First-principles data

formula & symmetry & method & bare intraband plasma frequency ħω_p [eV] & lowest bare plasma energy over all polarisations [eV] & lowest plasmon excitation energy [eV] & solar absorptance αs (opaque) [%] & visible transmittance T_vis at a film thickness of 10 nm [%] & hyperbolic spectral bandwidth Δ(ħω) [eV] \\
\hline
CoGaLa & P2_1/c, No. 14 & DFT (r2SCAN) & 2.08 & 1.82 & 13.14 & 49 & 23 & 0.00 \\